1. aqueous conversion of [Ni(C2H4NO2)(H2O)4]⁺ (octahedral, triplet, ligand bound by 1 O on N and 1 carbonyl O, protonated at amide N) to [Ni(C2H4NO2)(H2O)5]⁺ (octahedral, triplet, ligand bound by 1 carbonyl O, protonated at amide N), balanced by liquid water; ligand, in any protonation state: acetohydroxamate: LC-ωPBE-D3(BJ)/SMD//B3LYP-D4 with no outer waters (remark: not checked against measurements; a structure keeps a stray imaginary mode) standard Gibbs energy change at 25 °C 33.7 kJ/mol
2. the aqueous conversion of [In(C3H2O4)2(H2O)2]⁻ (octahedral, singlet, ligand bound by 4 carboxyl O) to [In(C3H2O4)(C3H3O4)(OH)(H2O)2]⁻ (octahedral, singlet, ligand bound by 3 carboxyl O, protonated at carboxyl O), balanced by liquid water; ligand, in any protonation state: malonate: PBE0-D3(BJ)/SMD//B3LYP-D4 with no outer waters (remark: not checked against measurements; a structure keeps a stray imaginary mode) standard Gibbs energy change at 25 °C 27.3 kJ/mol
3. aqueous conversion of [GeCl(H2O)2]⁺ (trigonal pyramidal, singlet) to [GeCl(H2O)4]⁺ (square pyramidal, singlet), balanced with H2O(l): PBE0-D3(BJ)/SMD//B3LYP-D4 with no outer waters (remark: not checked against measurements) standard Gibbs energy change at 25 °C 21.1 kJ/mol
4. aqueous conversion of [Hf(HO2)(O2)(OH)3(H2O)]²⁻ (pentagonal bipyramidal, singlet, ligand bound by 3 O, protonated at O) to [Hf(HO2)2(OH)4]²⁻ (octahedral, singlet, ligand bound by 2 O, protonated at O ×2), balanced by liquid water; ligand, in any protonation state: peroxide: ωB97M-V/SMD//B3LYP-D4 with 12 explicit outer waters and a learned potential's vibrations (remark: not checked against measurements; unsure by about 10 kJ/mol) standard Gibbs energy change at 25 °C 37.0 kJ/mol
5. aqueous conversion of [WO2(C2HO4)(C2H2O4)(OH)(H2O)] (octahedral, singlet, ligand bound by 2 carboxyl O, protonated at carboxyl O ×3) to [WO2(C2HO4)2(H2O)] (octahedral, singlet, ligand bound by 3 carboxyl O, protonated at carboxyl O ×2), balanced by liquid water; ligand, in any protonation state: oxalate: ωB97M-V/SMD//B3LYP-D4 with 12 explicit outer waters and a learned potential's vibrations (remark: not checked against measurements; unsure by about 10 kJ/mol; a species may have a lower form) standard Gibbs energy change at 25 °C 12.0 kJ/mol
6. the aqueous conversion of [Fe(C2H3O2)(OH)(H2O)4]⁺ (octahedral, sextet, ligand bound by 1 carboxyl O) to [Fe(C2H3O2)(OH)(H2O)3]⁺ (octahedral, sextet, ligand bound by 2 carboxyl O), balanced by liquid water; ligand, in any protonation state: acetate: ωB97M-V/SMD//B3LYP-D4 with no outer waters (remark: not checked against measurements) standard Gibbs energy change at 25 °C -2.4 kJ/mol
7. aqueous conversion of [BiCl(OH)(H2O)4]⁺ (pentagonal pyramidal, singlet) to [BiCl(OH)(H2O)3]⁺ (square pyramidal, singlet), balanced with H2O(l): ωB97M-V/SMD//B3LYP-D4 with 12 explicit outer waters and a learned potential's vibrations (remark: not checked against measurements; unsure by about 10 kJ/mol) standard Gibbs energy change at 25 °C 7.0 kJ/mol
8. the aqueous conversion of [Si(C6H4NO2)(OH)4]⁻ (octahedral, singlet, ligand bound by 1 carboxyl O and 1 ring N) to [SiO(C6H4NO2)(OH)2]⁻ (tetrahedral, singlet, ligand bound by 1 carboxyl O), balanced by liquid water; ligand, in any protonation state: picolinate: PBE0-D3(BJ)/SMD//B3LYP-D4 with no outer waters (remark: not checked against measurements) standard Gibbs energy change at 25 °C 2.7 kJ/mol
9. aqueous conversion of [ReO3(H3SiO4)(H2O)2] (distorted octahedral, singlet, ligand bound by 1 O, protonated at O ×3) to [ReO3(H3SiO4)] (tetrahedral, singlet, ligand bound by 1 O, protonated at O ×3), balanced by liquid water; ligand, in any protonation state: silicate: ωB97M-V/SMD//B3LYP-D4 with no outer waters (remark: not checked against measurements) standard Gibbs energy change at 25 °C -26.2 kJ/mol
10. the aqueous conversion of [Pt(C2H7NO)(H2O)2]²⁺ (square planar, singlet, ligand bound by 1 alcohol OH and 1 amine N, protonated at coordinated alcohol O) to [Pt(C2H7NO)(H2O)3]²⁺ (square planar, singlet, ligand bound by 1 amine N, protonated at alcohol O), balanced by liquid water; ligand, in any protonation state: ethanolamine: LC-ωPBE-D3(BJ)/SMD//B3LYP-D4 with no outer waters (remark: not checked against measurements) standard Gibbs energy change at 25 °C 10.7 kJ/mol
11. aqueous conversion of [Cd(C6H4O2)(H2O)3] (trigonal bipyramidal, singlet, ligand bound by 2 phenolic O) to [Cd(C6H5O2)(OH)(H2O)3] (trigonal bipyramidal, singlet, ligand bound by 1 phenolic O, protonated at phenolic O), balanced by liquid water; ligand, in any protonation state: catecholate: ωB97M-V/SMD//B3LYP-D4 with 12 explicit outer waters and a learned potential's vibrations (remark: not checked against measurements; unsure by about 10 kJ/mol) standard Gibbs energy change at 25 °C 49.0 kJ/mol
12. aqueous conversion of [TeO(C2O4)(OH)3]⁻ (octahedral, singlet, ligand bound by 2 carboxyl O) to [Te(C2O4)(OH)5]⁻ (octahedral, singlet, ligand bound by 1 carboxyl O), balanced by liquid water; ligand, in any protonation state: oxalate: ωB97M-V/SMD//B3LYP-D4 with 12 explicit outer waters and a learned potential's vibrations (remark: not checked against measurements; unsure by about 10 kJ/mol) standard Gibbs energy change at 25 °C 10.0 kJ/mol